Calculated properties

Task: estimate the MACE-MPA-0 (machine-learned potential) result for Ga4Al3SbAs6 [R3m] (+0.75% shear strain between [11-20] and [0001]).
Answer: energy relative to the unstrained structure 0.114 meV per atom and shear stress component 0.200 GPa

Q: What does MEAM (force field) give for C [C2/m] (+1% uniaxial strain along [100], other dimensions held) (remark: doubtful: it relaxed to a cell whose proportions differ from the given one's by over 8%)?
A: The energy relative to the unstrained structure is 1.291 meV per atom and the axial stress under uniaxial loading (tensile positive) is 6.778 GPa.